Simulation summary

When the TeSe₂ (20-1) surface (C2) (terminated by a half-occupied layer of Te over Se, from the bulk band edges) is calculated with HSE, the electron affinity is 3.94 eV.
When the (20-1) surface plane of VF₄ (vanadium tetrafluoride) (P2₁/c) (terminated by F over F, F, V and F, from the bulk band edges) is calculated with HSE, the electron affinity is 6.41 eV.
When the (201) surface of NiGeO3 (Pmma) (ending in O over O and O, from the bulk band edges) is calculated with HSE, the electron affinity is 4.79 eV.
When the high-temperature Ru₂Ge₃ (100) surface (terminated by Ge over 2 Ru, from the bulk band edges) is calculated with HSE, the electron affinity is 3.73 eV.
When the (100) surface of Rb2WS4 (Pnma) (ending in S over Rb, from the bulk band edges) is calculated with HSE, the electron affinity is 2.87 eV.
We ran HSE on the (001) surface of MnTiS4 (P2/m) (ending in 2 S over MnTi, from the bulk band edges) and found that its electron affinity is 5.62 eV.
We ran HSE on the Mn₂Nb₂O₇ (021) surface (C2/m) (terminated by O over O, from the bulk band edges) and found that its electron affinity is 4.14 eV.
When GeTe (R3m) is measured, the electron affinity is 4.2 eV (2e+20 carriers per cm³, from Al-Al2O3-GeTe junction, tunnelling). We ran HSE on the β-germanium telluride (311) surface (terminated by a half-occupied layer of Ge over Te, from the bulk band edges) and found that its electron affinity is 4.12 eV.
When the Cu₂SiTe₃ (021) surface (Cc) (terminated by a half-occupied layer of Te over Cu, Te and Si, from the bulk band edges) is calculated with HSE, the electron affinity is 3.74 eV.
When the SnTe₂S₆ (100) surface (C2/m) (terminated by Te over 2 S, from the bulk band edges) is calculated with r²SCAN+rVV10, the electron affinity is 4.56 eV.
We ran r²SCAN+rVV10 on the MgCdSn₂P₄ (110) surface (I-4) (terminated by MgSnP₂ over CdSnP₂, from the bulk band edges) and found that its electron affinity is 4.10 eV.
As measured, Sb2Se3 (Pnma) has an electron affinity of 4.15 eV. When the (010) surface plane of Sb₂Se₃ (antimony selenide) (P2₁/c) (terminated by Se over Se and 2 Sb, from the bulk band edges) is calculated with HSE, the electron affinity is 4.06 eV.
When the (112) surface of AgCuHgSiS4 (I-4) (ending in S over 2 S, from the bulk band edges) is calculated with r²SCAN, the electron affinity is 5.10 eV.
We ran r²SCAN on the Ga₂₇As₂₆N (10-1) surface (P1) (terminated by Ga₉As₈N over Ga, from the bulk band edges) and found that its electron affinity is 4.38 eV.
When the (100) surface of Ba2CaIn2P4 (C2/m) (ending in P over In, from the bulk band edges) is calculated with r²SCAN+rVV10, the electron affinity is 4.07 eV.
We ran r²SCAN+U on the (10-1) surface plane of BiMnO(PO₄) (P2₁/c) (terminated by O over O, O and BiMn, from the bulk band edges) and found that its electron affinity is 2.29 eV.